[HSE06-D3(BJ)//r2SCAN+rVV10] Si(111), with one Cl on each top Si atom, etch step Cl2(g) → Cl (held as an anion, near the surface but with no covalent bond to it) + Cl (on its neighbour Si and a further Si), with the surface's Si-Si parted (the first reaction of Cl2 near the Si-Si back bond of (*Si)3SiCl), 1.15 nm² cell (remark: r2SCAN+rVV10 missed its lab check on barriers; another bond may react more easily): activation barrier (from the adsorbed state) = 1.77 eV, transition-state energy (relative to the separated reactants) = 1.61 eV, reverse barrier = 0.12 eV, overall barrier (largest rise from any state to a later one) = 1.77 eV
[r2SCAN+rVV10] amorphous SiO₂ film surface with an areal OH density of 4.1/nm², reaction O-[C4H12NSi]* + Hf(OtBu)4 → O-Hf(OtBu)3* + [C4H12NSi]OtBu (Hf(OtBu)4 = tetrakis(tert-butoxo)hafnium) at a full inhibitor layer of bis(dimethylamino)dimethylsilane (bound by SiMe2(NMe2)2 + H* → SiC4H12N* + C2H7N; 2.1 per nm²), 1.45 nm² supercell (remark: not checked against measurements; crowded by its periodic images; one patch of a glass that a learned potential made; the slab has a lower form): activation barrier (from the adsorbed state) = 2.94 eV
[HSE06-D3(BJ)//r2SCAN+rVV10 with a ωB97M-V cluster correction] (0001) surface of β-Si₃N₄ terminated by NH₂ (6.0 nm⁻²) and NH (6.0 nm⁻²), etch step (*N)2(*NH)Si(OH) + HF(g) + H2O(g) → (*N)2SiF(OH)···*NH2 + H2O(g) (HF adding across the Si-N back bond (to *NH), with H2O as the proton's relay), 1.50 nm² surface cell (remark: r2SCAN+rVV10 missed its lab check on barriers): activation barrier (from the adsorbed state) = 1.42 eV, transition-state energy (relative to the separated reactants) = 0.25 eV, reverse barrier (from an intermediate) = 0.81 eV